DFT results

PbI2 on PtSTe by HSE06 with r2SCAN's spin-orbit shift -> calculated lower sheet's gap 1.23 eV, calculated upper sheet's gap 2.54 eV
Fm-3m NaBr(100) on R3c BaB2O4(11-20) by r2SCAN+rVV10 -> work of separation 0.553 J/m², shortest distance across 2.22 Å, interface dipole 1.09 eV